We ran r²SCAN+rVV10 on Rb2LaThS4 [P2/m] and found that its per-atom electron population of the occupied Th(5f) states is 0.5, its band center ε_5f − E<sub>F</sub> of occupied Th states is -3.79 eV, its per-atom electron population of the occupied S(3p) states is 4.8 and its band center ε_3p − E<sub>F</sub> of occupied S states is -4.25 eV.

When RhPtP (rhodium platinum phosphide) [F-43m] is calculated with DFT (r2SCAN), the per-atom electron population of the occupied Rh(4d) states is 8.3, the band center ε_4d − E<sub>F</sub> of occupied Rh states is -3.66 eV, the per-atom electron population of the occupied Pt(5d) states is 8.8, the band center ε_5d − E<sub>F</sub> of occupied Pt states is -4.93 eV, the per-atom electron population of the occupied P(3p) states is 3.4 and the band center ε_3p − E<sub>F</sub> of occupied P states is -6.89 eV.

When LaYSi (lanthanum yttrium silicide) [P4/nmm] is calculated with DFT (r2SCAN), the per-atom electron population of the occupied Si(3p) states is 3.1 and the band center ε_3p − E<sub>F</sub> of occupied Si states is -2.02 eV.

When Ba<sub>2</sub>NiIrIn<sub>4</sub> intermetallic [Amm2] is calculated with DFT (r2SCAN), the per-atom electron population of the occupied Ba(5p) states is 5.9, the band center ε_5p − E<sub>F</sub> of occupied Ba states is -13.73 eV, the per-atom electron population of the occupied Ni(3d) states is 9.0, the band center ε_3d − E<sub>F</sub> of occupied Ni states is -1.42 eV, the per-atom electron population of the occupied Ir(5d) states is 8.3 and the band center ε_5d − E<sub>F</sub> of occupied Ir states is -2.05 eV.

When Nb<sub>2</sub>WFe<sub>5</sub>B<sub>2</sub> (niobium tungsten iron boride) [P4/mbm] is calculated with DFT (r2SCAN), the per-atom electron population of the occupied Nb(4d) states is 4.2, the band center ε_4d − E<sub>F</sub> of occupied Nb states is -2.97 eV, the per-atom electron population of the occupied W(5d) states is 4.9, the band center ε_5d − E<sub>F</sub> of occupied W states is -3.30 eV, the per-atom electron population of the occupied Fe(3d) states is 6.8 and the band center ε_3d − E<sub>F</sub> of occupied Fe states is -2.39 eV.

We ran DFT (r2SCAN) on LaScPt<sub>2</sub>Sn<sub>2</sub> intermetallic [P-3m1] and found that its per-atom electron population of the occupied La(5d) states is 2.0, its band center ε_5d − E<sub>F</sub> of occupied La states is -2.35 eV, its per-atom electron population of the occupied La(4f) states is 0.2, its band center ε_4f − E<sub>F</sub> of occupied La states is -1.65 eV, its per-atom electron population of the occupied Sc(3d) states is 1.8 and its band center ε_3d − E<sub>F</sub> of occupied Sc states is -2.44 eV.

When Sr2GaWO6 [P21/c, monoclinic] is calculated with r²SCAN+U, the per-atom electron population of the occupied Ga(4s) states is 0.5, the occupied Ga 4s band centre relative to the VBM is -8.61 eV, the per-atom electron population of the occupied Ga(4p) states is 0.7, the occupied Ga 4p band centre relative to the VBM is -6.26 eV, the per-atom electron population of the occupied W(5d) states is 3.3 and the occupied W 5d band centre relative to the VBM is -5.51 eV.

When Ca<sub>2</sub>V<sub>2</sub>O<sub>7</sub>(O<sub>2</sub>) [C2/c] is calculated with DFT (r2SCAN), the per-atom electron population of the occupied V(3d) states is 2.9, the occupied V 3d band centre relative to the VBM is -2.80 eV, the per-atom electron population of the occupied O(2p) states is 4.7 and the occupied O 2p band centre relative to the VBM is -2.01 eV.

When Y<sub>2</sub>CoPt<sub>3</sub>Ga<sub>4</sub> intermetallic [P-4m2] is calculated with DFT (r2SCAN), the per-atom electron population of the occupied Y(4d) states is 1.9, the band center ε_4d − E<sub>F</sub> of occupied Y states is -2.71 eV, the per-atom electron population of the occupied Co(3d) states is 7.8, the band center ε_3d − E<sub>F</sub> of occupied Co states is -1.73 eV, the per-atom electron population of the occupied Pt(5d) states is 9.0 and the band center ε_5d − E<sub>F</sub> of occupied Pt states is -3.83 eV.

We ran r²SCAN+rVV10 on Eu<sub>2</sub>SnBr<sub>6</sub> (europium tin bromide) [R-3m] and found that its per-atom electron population of the occupied Eu(5d) states is 1.2, its per-atom electron population of the occupied Eu(4f) states is 7.0, its band center ε_4f − E<sub>F</sub> of occupied Eu states is -0.20 eV, its per-atom electron population of the occupied Sn(5s) states is 2.0, its band center ε_5s − E<sub>F</sub> of occupied Sn states is -7.12 eV and its per-atom electron population of the occupied Sn(5p) states is 1.4.

When LaHfNi<sub>10</sub> intermetallic [Pmmm] is calculated with DFT (r2SCAN), the per-atom electron population of the occupied La(5d) states is 2.6, the band center ε_5d − E<sub>F</sub> of occupied La states is -2.86 eV, the per-atom electron population of the occupied La(4f) states is 0.3, the band center ε_4f − E<sub>F</sub> of occupied La states is -1.85 eV, the per-atom electron population of the occupied Hf(5d) states is 3.0 and the band center ε_5d − E<sub>F</sub> of occupied Hf states is -3.01 eV.

When Rh2GeP [P21/c] is calculated with DFT (r2SCAN), the per-atom electron population of the occupied P(3p) states is 3.3 and the band center ε_3p − E<sub>F</sub> of occupied P states is -5.26 eV.